orthorhombic Au₃P (gold(I) phosphide) (Pmmn) / r2SCAN / real part of the dielectric function at 633 nm: -4.0 / optical dielectric constant (imaginary part, 633 nm): 27
hexagonal scandium zirconium copper telluride Sc₃Zr₃CuTe₂ (P-62m) / r2SCAN / real part of the dielectric function at 633 nm: 1.1 / optical dielectric constant (imaginary part, 633 nm): 22
orthorhombic intermetallic Y₆Ru₅Ga (Immm) / r2SCAN / real part of the dielectric function at 633 nm: -4.4 / optical dielectric constant (imaginary part, 633 nm): 13
orthorhombic Mn₅SiC (Cmcm) / r2SCAN / real part of the dielectric function at 633 nm: 4.4 / optical dielectric constant (imaginary part, 633 nm): 22
tetragonal intermetallic Mn₂NbGa (P4/mmm) / r2SCAN / real part of the dielectric function at 633 nm: 6.2 / optical dielectric constant (imaginary part, 633 nm): 20
LaScPt2Cu (I-4m2) / r2SCAN / real part of the dielectric function at 633 nm: 2.0 / optical dielectric constant (imaginary part, 633 nm): 13
tetragonal samarium manganese silicide SmMn₂Si₂ (I4/mmm) / r2SCAN / real part of the dielectric function at 633 nm: 13 / optical dielectric constant (imaginary part, 633 nm): 17
hexagonal zirconium gallium silicide Zr₅GaSi₃ (P6₃/mcm) / r2SCAN / real part of the dielectric function at 633 nm: 5.0 / optical dielectric constant (imaginary part, 633 nm): 20